1. Rb2S5(001) (P212121) covered by ZrO2(11-1) (P21/c): r²SCAN+rVV10 work of separation 0.50 J/m², shortest distance across 2.65 Å, interface dipole 1.24 eV
2. Cr(110) on Nb-ended Nb2AlC(0001) (211 MAX structure): r²SCAN+rVV10 work of separation 4.58 J/m², work of adhesion (at most twice the metal's surface energy) 4.58 J/m², spacing 2.42 Å
3. Gd2BiO2(001) (I4/mmm) covered by TaIr3(100) (Pm-3m): r²SCAN+rVV10 work of separation 4.10 J/m², shortest distance across 2.76 Å, contact potential -0.29 eV
4. CaCd2As2(0001) (P-3m1) covered by Y2BiO2(103) (I4/mmm): r²SCAN+rVV10 (remark: this method failed a lab check: work of separation) work of separation 0.92 J/m²
5. C2/m HgCdO2(100) on P42/mnm SnO2(110): r²SCAN+rVV10 work of separation 0.96 J/m², shortest distance across 2.10 Å, interface dipole -0.55 eV
6. ThTe(110) (Pm-3m) covered by CoPt(100) (P4/mmm): r²SCAN+rVV10 work of separation 4.10 J/m², shortest distance across 2.70 Å, contact potential 2.10 eV
7. Cu2HgGeS4(001) (I-42m) covered by Fe(100) (Im-3m): r²SCAN+rVV10 (remark: this method failed a lab check: work of separation) work of separation 2.44 J/m²
8. SnSb2Te4(0001) (R-3m) covered by MgF2(110) (P42/mnm): r²SCAN+rVV10 work of separation 0.22 J/m², shortest distance across 2.98 Å, interface dipole -0.06 eV